Task: estimate the DFT-r2SCAN result for Cl substituting for Si at the Σ9 (221)[1-10] symmetric tilt grain boundary in fluorite CoSi2 (substituting for Si 2.8 Å from the boundary plane, one solute atom per 1.27 nm²) (remark: not checked against measurements).
Answer: E_seg relative to a substitutional site in bulk CoSi₂ (negative if bound) -0.30 eV